| compound | symmetry | functional | result |
|---|---|---|---|
| antiperovskite InLa$_3$N | Pm-3m, no. 221 | r2SCAN+rVV10 | net magnetic moment μ 0.0 μ_B/atom |
| CuRh$_3$Ca$_4$H$_{12}$ | Im-3m, no. 229 | r²SCAN | calculated density 4.72 g/cc; cohesive energy (E$_{coh}$) 3.43 eV atom⁻¹; total DOS at the Fermi energy 0.135 per eV per atom |